Simulation summary

* Te1 Zn1, Sn_Zn defect, neutral charge state, relaxed off-site Sn, interstitial-vacancy-like configuration: DFT-r2SCAN Sn displacement from the ideal lattice site 1.74 angstrom
* bare Rh(111), band of the symmetric Rh-Si stretch of SiH bonded to Cl and two Rh (mixed with the Si-Cl stretch of Cl bonded to Rh and Si; one mode per cell) at the reacting site before the step SiH2Cl* → SiH2* + Cl* (earlier: SiH2Cl2 dissociates at its bond to Cl), 1.0 nm² cell: r2SCAN+rVV10 (remark: such values missed their lab check in r2SCAN+rVV10) wave number (harmonic) 439 cm⁻¹, vibrational wavenumber in the harmonic approximation with hydrogen exchanged for deuterium 418 cm⁻¹
* a-HfO2 (6.7 F/nm²), band of the symmetric Hf-F stretch of F bonded to two Hf (one mode per cell), lateral cell size 1.2 nm²: r2SCAN+rVV10 (remark: not checked against measurements; one small patch, and a learned potential made the glass) absolute IR intensity A per cell (E-field perpendicular to the surface) 5.8 km/mol
* elementary step Ni(cyclo[CCHCHCHCH])* → Ni* + cyclo[CCHCHCHCH]* over NiAl(100) with Al termination: harmonic transition-state theory on optB88-vdW//rev-vdW-DF2 (remark: the same calculation in rev-vdW-DF2 missed its lab check on barriers; the saddle has no imaginary mode on a rigid slab) 200 °C forward rate constant, log10(k/s⁻¹) 8.8, 300 °C forward rate constant, log10(k/s⁻¹) 9.6, 400 °C forward rate constant, log10(k/s⁻¹) 10.2, common logarithm of the rate constant of the back reaction in s⁻¹ per site, at 300 °C and unit coverages 9.5
* amorphous In-Ga-Zn-O (In:Ga:Zn = 3:1:1), O atom (bonded to 3 In; 3.97 Å from the defect) at interstitial H (charge -1; as H on metal; nearest metals Zn at 1.6 Å, In at 2.3 Å, In at 2.6 Å, Zn at 3.7 Å and Ga at 3.7 Å): DFT-r2SCAN (remark: such values missed their lab check; a learned potential made the glass; usually not the lowest form at this charge; includes a lasting rearrangement of the glass) NQCC C_Q for ¹⁷O 3.29 MHz, η (EFG) 0.40
* isolated H adatom on Ir(100): transition-state theory on PBEsol with r2SCAN+rVV10's prefactor (remark: the same calculation in r2SCAN+rVV10 missed its lab check on barriers) single-path hopping rate in the most favourable direction at 25 °C 7.3e+10 s⁻¹, single-path hopping rate in the most favourable direction at 100 °C 2.3e+11 s⁻¹, single-path hopping rate in the most favourable direction at 250 °C 8.6e+11 s⁻¹
* hexagonal MoS2 (2H, P63/mmc) with 6.25% Te occupancy of the S site (2.3×10²¹ Te atoms/cm³), charge-neutral periodic doped supercell of the layered bulk, at the pristine r2SCAN+rVV10 lattice parameters: r2SCAN+rVV10 (remark: not checked against measurements) average relative change in lattice parameter for an unconstrained cell 1.113 %, lattice strain parallel to c on releasing the cell constraint 2.225 %, relative linear expansion perpendicular to c expected on cell optimization 0.558 %, dopant lattice expansion coefficient β = (Δa/a)/N 4.83 Å³, theoretical bandgap shift caused solely by the dopants' lattice strain 0.110 eV
* Al1 N1, Hf_Al–Be_Al complex, charge 0, atom: Hf with 5 N at 2.00 to 2.77 Å, part of the defect: DFT-r2SCAN net Bader charge on Hf in the ground state 2.24 e
* SiCl2(a) → SiCl(a) + Cl(a) on Si-terminated Mo3Si(110) predosed to a coverage of 8.9 C atoms/nm², simulation cell of 1.35 nm² in the surface plane: harmonic transition-state theory on r2SCAN+rVV10//rev-vdW-DF2 (remark: the same calculation in rev-vdW-DF2 missed its lab check on clean surfaces' barriers; the saddle has no imaginary mode on a rigid slab; the surface itself rearranges; may include a further rebuilding of the surface; any barrier to entering the layer is left out) log10(sr) at 300 °C, with sr the reactive sticking coefficient without blocking by the layer 0.0
* gaseous Te(NMe2)(OH), name: (dimethylamido)(hydroxo)tellurium: binary-encounter-Bethe (BEB) theory on Hartree-Fock orbitals with an ωB97M-V threshold (remark: this method missed its lab check) maximum total electron-impact ionization cross section 14.0 Å²
* amorphous indium-zinc oxide (2:1 In:Zn), Zn atom (bonded to 4 O at 1.94 to 2.18 Å), melt-quench model no. 6, without defects: DFT-r2SCAN (remark: such values missed their lab check; a learned potential made the glass) nuclear quadrupole coupling constant C_Q of ⁶⁷Zn 27.6 MHz, η (EFG) 0.28
* amorphous In-Ga-Zn-O (In:Ga:Zn = 1:2:1), Ga atom (bonded to 4 O; 3.14 Å from the defect) at interstitial H (charge -1; as H on metal; nearest metals Ga at 1.6 Å, Zn at 2.2 Å, Zn at 2.6 Å, Ga at 3.1 Å and Ga at 3.2 Å): DFT-r2SCAN (remark: such values missed their lab check; a learned potential made the glass; usually not the lowest form at this charge; includes a lasting rearrangement of the glass) C_Q (e²qQ/h) of ⁷¹Ga 12.3 MHz, η (EFG) 0.89
* SiO2/Al0.25Ga0.75N (polar faces), Al atom (bonded to 4 N at 1.89 to 1.92 Å; 5.6 Å from the defect's centre; 3.9 Å into the Al0.25Ga0.75N from the interface at the N face (000-1) of Al0.25Ga0.75N) at interstitial H (charge +1; 5.1 Å into the Al0.25Ga0.75N from the interface at the N face (000-1) of Al0.25Ga0.75N) in a stack: PBEsol ΔSCF on HSE06 geometries (remark: atoms' shifts narrowly missed their lab check; one small model of the interface; the frozen core made Al's shifts 12% off in test molecules; not converged with the cell's size) Al 2p BE shift vs. the same atom without the defect 0.13 eV, initial-state Al 2p binding energy shift relative to the same atom in the defect-free structure 0.15 eV
* reaction TiCl4* → TiCl3* + Cl* on Al-terminated γ-TiAl(110) precovered with 8.8 H per nm², simulation cell of 1.37 nm² in the surface plane: optB88-vdW//rev-vdW-DF2 (remark: the same calculation in rev-vdW-DF2 missed its lab check on clean surfaces' barriers) activation barrier relative to the adsorbed reactant 0.48 eV, Ea,app (from the gas-phase reactant) -2.08 eV, transition-state destabilization relative to the clean surface, both energies referenced to the gas (positive = less stable) -0.15 eV
* 4H-SiC(0001), with one OH on each top Si atom, band of the torsion of OH bonded to Si (mixed with the motion of the slab's own bonds; 3 modes per cell) at the reacting site before the step O-H* + HfCl4 → O-HfCl3* + HCl, 1.0 nm² cell: DFT-PBEsol (remark: not checked against measurements; an idealized termination; less sure, as it couples to atoms that were held; rough, from few k-points) in-plane IR intensity per cell (x + y) 29 km/mol
* Si, In_Si–Bi_Si complex, charge 0, atom: In with 3 Si at 2.49 Å and 1 Bi at 2.79 Å, part of the defect: HSE06 ΔSCF on r2SCAN geometries (remark: such values missed their lab check, which had only other elements; one k-point can split like atoms by about 0.3 eV) In 3d core-level binding energy shift relative to substitutional In on the Si site in charge state -1 0.64 eV
* pseudomorphic AlAs on GaAs(001), Ga atom (bonded to 4 As at 2.46 Å; 7.8 Å into the GaAs from the interface) in a stack: DFT-HSE06 (remark: one small model of the interface) gallium partial atomic charge (IAO scheme, ground state) 0.08 e
* amorphous In-Ga-Zn-O (In:Ga:Zn = 2:1:1), O atom (bonded to 2 Ga and 1 Zn; 3.43 Å from the defect) at interstitial H (charge +1; as a hydroxyl; nearest metals Ga at 2.4 Å, Ga at 2.6 Å, Ga at 2.8 Å, In at 3.1 Å and Zn at 3.1 Å): DFT-r2SCAN (remark: not checked against measurements; a learned potential made the glass; without the cell's charged background, about 0.2 eV higher per unit of positive charge; with the core hole its sign may differ) ΔEB(O 1s, initial state) with respect to the pristine-film O average -0.17 eV, initial-state chemical shift of the O 1s XPS binding energy from the same atom's defect-free value -0.01 eV
* amorphous indium-gallium oxide (1:1 In:Ga), Ga atom (neighbours O at 1.84, 1.89, 1.92 and 2.01 Å; H at 1.71 Å; nearest metal Ga at 2.90 Å; 1.71 Å from the defect) at interstitial H (charge -1; as H on metal; nearest metals Ga at 1.7 Å, Ga at 2.0 Å, In at 3.1 Å, In at 3.1 Å and In at 3.3 Å): r2SCAN ΔSCF (remark: not checked against measurements; a learned potential made the glass; usually not the lowest form at this charge; without the cell's charged background, about 0.2 eV higher per unit of positive charge) ΔBE(Ga 2p) relative to the Ga mean in the defect-free film -0.29 eV
* solid Al(C5Me5)2H, crystal type: molecular, space group: Pbca, formula units per cell: 8: rev-vdW-DF2 mean Al-C bond length 2.229 angstrom, minimum intermolecular C–H distance 2.64 angstrom, min. intermol. H-H dist. 2.08 angstrom, min. intermol. C-C dist. 3.53 angstrom
* an extra Sn atom in amorphous ZrO2, charge +1, mean over cells' lowest sites: DFT-r2SCAN (remark: this method missed its lab check; a learned potential made the glass; charge or spin leaves the guest in some cells) first-neighbour distance of the Sn atom 2.12 angstrom
* gaseous HfCl2(OH)2, name: dichlorodihydroxohafnium: binary-encounter-Bethe (BEB) theory on G0W0 levels//ωB97X-D3(BJ) (remark: not checked against measurements) maximum total electron-impact ionization cross section 14.9 Å², electron energy at the ionization cross section maximum 76 eV
* Al(CH3)-covered Al/Cu-terminated θ-CuAl2(101) surface, simulation cell of 1.41 nm² in the surface plane: r2SCAN+rVV10//rev-vdW-DF2 (remark: not checked against measurements) average formation energy per adsorbate at a coverage of 0.7 nm⁻², relative to bulk Al and gas-phase CH4 and H2 0.13 eV, average formation energy per adsorbate at a coverage of 4.3 nm⁻², relative to bulk Al and gas-phase CH4 and H2 0.11 eV, average formation energy per adsorbate at a coverage of 5.7 nm⁻², relative to bulk Al and gas-phase CH4 and H2 0.10 eV, average formation energy per adsorbate at a coverage of 7.1 nm⁻², relative to bulk Al and gas-phase CH4 and H2 0.08 eV, average formation energy per adsorbate at a coverage of 8.5 nm⁻², relative to bulk Al and gas-phase CH4 and H2 0.16 eV, average formation energy per adsorbate at a coverage of 9.9 nm⁻², relative to bulk Al and gas-phase CH4 and H2 0.28 eV
* amorphous In-Ga-Zn-O (In:Ga:Zn = 1:3:6), H atom (neighbours Ga at 1.63 Å (which has 4 O), In at 1.94 Å (5 O), Zn at 2.20 Å (3 O); nearest O at 2.39 and 2.39 Å) at an O vacancy holding one H (charge -1; as H on metal; the missing O was bonded to 1 In, 1 Ga and 2 Zn; nearest metals Zn at 1.6 Å, Zn at 1.8 Å, Ga at 2.2 Å, In at 2.3 Å and Zn at 2.6 Å): DFT-r2SCAN (remark: such values missed their lab check, which had only other elements; a learned potential made the glass; it may ionize in a larger cell; metals trap two of the electrons, and in HSE06 such forms are almost never as stable as charge +1) ²H quadrupolar coupling constant (C_Q) 0.057 MHz, η (EFG) 0.68
* Si3≡Si• dangling bond near the HfSiO4/Si(001) interface, 0.6 Å into the Si from interface 1, the upper (001) face of Si against HfSiO4, total charge 0, reaction: Si• + HF → Si-F + H: DFT-r2SCAN (remark: one path at one site in one model; not checked against measurements) ΔE_rxn (separated reactants → separated products) 0.41 eV
* tetragonal ordered In0.5Al0.5P in P-4m2, vanadium-for-indium substitution, each chemical potential set to the energy per atom of the pure element: r2SCAN with HSE06 band edges (remark: not checked against measurements) formation energy with the Fermi level at midgap 0.35 eV, favored charge state for the Fermi level at the gap center 0.00 e
* SiH4/Si-terminated NbSi2(10-12) with an F precoverage of 16.3 nm⁻², simulation cell of 1.53 nm² in the surface plane: RPBE//rev-vdW-DF2 (remark: the same calculation in rev-vdW-DF2 missed its lab check on clean surfaces; the surface itself rearranges; it may split as it lands; an adsorbed state may be short-lived; the layer has a lower arrangement that the search missed; may include a further rebuilding of the surface; it binds differently on the clean surface) coverage-induced change in adsorption energy from the clean surface (positive if weaker) 0.35 eV
* α-cristobalite SiO2(101) with 4.9 single silanols per nm², band of the bend of OH bonded to Hf and Si (one mode per cell) at the reacting site after the step Hf-O-H* + SiCl4 → Hf-O-SiCl3* + HCl (earlier: HfCl4 binds at O-H and loses Cl as HCl, then H2O replaces the grafted group's Cl with OH, releasing HCl (three times)), 1.6 nm² cell: r2SCAN+rVV10 (remark: the product may have lower forms) assigned motion's contribution to the vibrational band 78 %
* N vacancy near the interface of a SiO2 layer on top of Si3N4, 1.8 Å into the a-Si3N4 from interface 1: TASK (remark: one site in one model; a metastable level in HSE06; the defect moves or rebonds away from this site; the same calculation in HSE06 missed its lab check) ε(+1/0) − E_VBM, a-Si3N4 2.10 eV, ε(0/-1) − E_VBM, a-Si3N4 1.68 eV
* hydroxylated α-Al2O3(0001) (5.1 terminal OH/nm², 5.1 bridging OH/nm²), surface O atom (bonded to 2 H and Al; donating an H bond to O; 0.3 Å below the adsorbate-free surface's top heavy atom) beside intact adsorbed EtOH, coverage 0.73 × 10¹⁴ cm⁻²: HSE06 ΔSCF on r2SCAN+rVV10 geometries (remark: a bond of the surface opens) binding energy Eb of the oxygen 1s level with respect to the vacuum level of the surface without adsorbates (calibrated to one measured line) 539.82 eV, O 1s chemical shift referenced to the substrate's own O 1s line 3.33 eV
* dissociation of adsorbed SiF3 into adsorbed SiF2 and F on the Co/Si-terminated CoSi2(110) surface: optB88-vdW//rev-vdW-DF2 (remark: not checked against measurements) energy change of the surface reaction, each species adsorbed on its own 0.41 eV
* O vacancy holding one H in amorphous In-W oxide (In:W = 14:1), averaged over sites: DFT-HSE06 (remark: a learned potential made the glass; not checked against measurements; only 6 of 12 sites gave a value) energy change per H on filling the vacancy from H2 gas (negative if energy is released), charge state +2 when empty and +1 when filled, EF = EC 0.33 eV